r2SCAN+rVV10 shifted to the HSE06 gap predicts that tetragonal Sr₂CaAsCl₃ [P4/mmm, #123] has a calculated absorption threshold measured from the band-gap energy of 0.01 eV, a direct optical absorption onset E_onset at 10 μm⁻¹ of 2.94 eV, a direct contribution to the absorption coefficient at 589 nm of 0.00 per μm and a theoretical maximum power conversion efficiency of a 0.5 μm thick solar cell from direct absorption of 14.2 %.
r2SCAN shifted to the HSE06 gap with spin–orbit coupling gives Bi2Te7Cl8 [P-1] a calculated absorption threshold measured from the band-gap energy of 0.00 eV, a direct optical absorption onset E_onset at 10 μm⁻¹ of 1.97 eV, a direct contribution to the absorption coefficient at 589 nm of 18 per μm and a theoretical maximum power conversion efficiency of a 0.5 μm thick solar cell from direct absorption of 29.6 %.
r2SCAN+U+rVV10 shifted to the HSE06 gap gives monoclinic SnVBr₄ [P2/m, #10] a calculated absorption threshold measured from the band-gap energy of 0.36 eV, a direct optical absorption onset E_onset at 10 μm⁻¹ of 4.00 eV, a direct contribution to the absorption coefficient at 589 nm of 0.00 per μm and a theoretical maximum power conversion efficiency of a 0.5 μm thick solar cell from direct absorption of 5.0 %.
r2SCAN shifted to the HSE06 gap gives Sr3CaRu2O9 [P21/c] a calculated absorption threshold measured from the band-gap energy of 0.15 eV, a direct optical absorption onset E_onset at 10 μm⁻¹ of 2.99 eV, a direct contribution to the absorption coefficient at 589 nm of 0.00 per μm and a theoretical maximum power conversion efficiency of a 0.5 μm thick solar cell from direct absorption of 7.5 %.
r2SCAN shifted to the HSE06 gap gives monoclinic AgBi₂Se₃F [P2₁/m, #11] a calculated absorption threshold measured from the band-gap energy of 0.45 eV, a direct optical absorption onset E_onset at 10 μm⁻¹ of 1.81 eV, a direct contribution to the absorption coefficient at 589 nm of 31 per μm and a theoretical maximum power conversion efficiency of a 0.5 μm thick solar cell from direct absorption of 21.2 %.
r2SCAN shifted to the HSE06 gap predicts that monoclinic ordered Hf₀.₅Ti₀.₅PdSn [Pm, #6] has a calculated absorption threshold measured from the band-gap energy of 0.64 eV, a direct optical absorption onset E_onset at 10 μm⁻¹ of 1.54 eV, a direct contribution to the absorption coefficient at 589 nm of 64 per μm and a theoretical maximum power conversion efficiency of a 0.5 μm thick solar cell from direct absorption of 13.0 %.
r2SCAN shifted to the HSE06 gap predicts that monoclinic Cu₂HgSiSe₃S [Cm, #8] has a calculated absorption threshold measured from the band-gap energy of 0.03 eV, a direct optical absorption onset E_onset at 10 μm⁻¹ of 2.09 eV, a direct contribution to the absorption coefficient at 589 nm of 10 per μm and a theoretical maximum power conversion efficiency of a 0.5 μm thick solar cell from direct absorption of 31.2 %.
r2SCAN shifted to the HSE06 gap predicts that tetragonal MgSnMoO₆ [P4₂nm, #102] has a calculated absorption threshold measured from the band-gap energy of 0.70 eV, a direct optical absorption onset E_onset at 10 μm⁻¹ of 3.87 eV, a direct contribution to the absorption coefficient at 589 nm of 0.00 per μm and a theoretical maximum power conversion efficiency of a 0.5 μm thick solar cell from direct absorption of 2.6 %.